Calculated properties

Q: What does r2SCAN meta-GGA give for interstitial H near the a-HfO2/a-In2O3 interface (0.9 Å into the amorphous In2O3 from interface 1, bonded to 1 O at charge +1, bonded to 2 In at charge -1) (remark: one site in one model; shallow levels aren't counted)?
A: The stable charge across the gap of amorphous In2O3 is 1 e.